DFT results

Q: What does r²SCAN give for GaP (P63mc) (B4 structure, tensile axis ∥ [0001], uniaxial stress state)?
A: The relative change in volume ΔV/V0 under 15% tensile strain is 12.5 %, the relative change in volume ΔV/V0 under 16.2% tensile strain is 13.7 % and the relative change in volume ΔV/V0 under 17.5% tensile strain is 15.0 %.

Task: estimate the r2SCAN+rVV10 result for one Cl2 molecule in GeS2 with an amorphous structure (static geometry at the minimum-energy site of one simulation cell, centre 1.41 Å from the closest atom of the guest-free glass, closest contact Cl···S = 2.76 Å) (remark: a learned potential made the glass; for the intact gas, which may also react with the glass).
Answer: harmonic wavenumber ν̃ of the highest-frequency guest mode in a rigid glass matrix 390 1/cm, ω_harm of the guest (2nd highest mode, fixed host) 150 1/cm, 3rd highest harmonic normal-mode frequency of the gas species with the glass network fixed 140 1/cm, rigid-host harmonic frequency ω of guest mode 4 (in descending order of frequency) 90 1/cm, rigid-host harmonic frequency ω of guest mode 5 (in descending order of frequency) 80 1/cm and rigid-host harmonic frequency ω of guest mode 6 (in descending order of frequency) 40 1/cm

Q: What does HSE06 ΔSCF on r2SCAN+rVV10 geometries give for a surface Hf atom (bonded to 6 O, and to N of the adsorbate; 1.1 Å below the adsorbate-free surface's top heavy atom; one of 2 alike) beside the adsorbed product of the step Hf(NMe2)3* → Hf(NMe2)2* + NMe2* (earlier: Hf(NMe2)4 dissociates at its bond to NMe2) on bare monoclinic HfO2(-111) (coverage 0.76 per nm²) (remark: its lab check passed, but had no case like this; its calibration, in a metal, may not carry over; the product may have lower forms; less sure for a transition metal in a compound)?
A: The Hf 4f7/2 binding energy (referenced to the vacuum level of the adsorbate-free surface, calibrated to one measured line) is 21.25 eV.

Q: What does DD-r2SCAN give for a Pt_Al center in alpha-Al2O3 (R-3c) (N↑ − N↓ equivalent to 0 μB at q = +1 and 1 μB at q = 0)?
A: The charge-state transition level (+1/0) referenced to the VBM is 4.93 eV and the charge-state transition level (+1/0) under the CBM is 5.22 eV.